Computed values

r²SCAN gives a neutral Ga-on-Hf antisite in RbGaHf2O6 (space group P4/mmm) (30-atom cell) a total spin magnetic moment of the cell of 1 μB and a maximum site-projected spin moment of 0.302 μB.
LDA predicts that a bismuth substitutional on calcium (Bi_Ca) in tilasite (CaMgAsO4F) (1 in 4) has a total spin magnetic moment of the cell of 1 μB and a maximum site-projected spin moment of 0.914 μB.
r2SCAN+rVV10 gives Ga7CoN8 (space group P4/mmm) (far pair) (remark: doubtful: the run may have ended in a false, metastable or unconverged electronic or spin state) a total spin magnetic moment of the cell of 4.003 μB, a maximum site-projected spin moment of 1.936 μB and a binding energy E_b of the defect pair (negative for attraction) of 1.098 eV.
r²SCAN gives a bromine substitutional on chlorine (Br_Cl) in VH4O2Cl2 (space group C2/m) (1 in 10) (remark: not the ground state) a total spin magnetic moment of the cell of 15 μB and a maximum site-projected spin moment of 2.412 μB.
PBEsol gives a gallium substitutional on tin (Ga_Sn) in SrIn2SnO6 (space group R3) (1 in 4) a total spin magnetic moment of the cell of 1 μB and a maximum site-projected spin moment of 0.159 μB.
BLYP gives an iridium substitutional on lithium (Ir_Li) in lithium niobite (LiNbO2) (12.5% Ir) a total spin magnetic moment of the cell of 2 μB and a maximum site-projected spin moment of 1.434 μB.
r2SCAN+D3(BJ) predicts that a neutral silicon vacancy (V_Si) in MgZnSiO4 (space group Pmc21) (28-atom cell) has a total spin magnetic moment of the cell of 4 μB and a maximum site-projected spin moment of 0.690 μB.
PBEsol predicts that an arsenic substitutional on carbon (As_C) (2-fold site) in K3CuC4N4 (space group R3c) (1 in 8) has a total spin magnetic moment of the cell of 1 μB and a maximum site-projected spin moment of 0.287 μB.
PBEsol+U gives a neutral Mg interstitial in CaMg2S3 (space group P-3m1) (24-atom cell) (remark: doubtful: the moment doesn't fit the electron count, so bands are partly filled on this k-mesh) a total spin magnetic moment of the cell of 1.555 μB and a maximum site-projected spin moment of 0.107 μB.
r²SCAN predicts that a titanium substitutional on iridium (Ti_Ir) in K2NaIrH6 (space group Fm-3m) (1 in 4) has a total spin magnetic moment of the cell of 1 μB and a maximum site-projected spin moment of 0.638 μB.
r²SCAN predicts that a neutral copper vacancy (V_Cu) in KThCuS3 (space group Cmcm) (36-atom cell) has a total spin magnetic moment of the cell of 1 μB and a maximum site-projected spin moment of 0.154 μB.
r²SCAN predicts that a neutral fluorine vacancy (V_F) (4-fold site) in Fr3LuF6 (space group I4/m) (30-atom cell) has a total spin magnetic moment of the cell of 1 μB and a maximum site-projected spin moment of 0.039 μB.
PBEsol predicts that a neutral fluorine vacancy (V_F) (site 3 of 3) in RbBeF3 (space group P212121) (40-atom cell) has a total spin magnetic moment of the cell of 1 μB and a maximum site-projected spin moment of 0.059 μB.
PBE0 predicts that a manganese substitutional on scandium (Mn_Sc) in 2H-ScCuO2 (1 in 8) has a total spin magnetic moment of the cell of 4 μB and a maximum site-projected spin moment of 3.841 μB.
HISS gives a neutral oxygen interstitial (O_i) in VGa2O4 (space group Imma) (28-atom cell) a total spin magnetic moment of the cell of 0.000 μB and a maximum site-projected spin moment of 2.322 μB.
rVV10 gives a manganese substitutional on indium (Mn_In) (site 1 of 2) in ε-indium(II) selenide (1 in 16) a total spin magnetic moment of the cell of 4 μB and a maximum site-projected spin moment of 3.905 μB.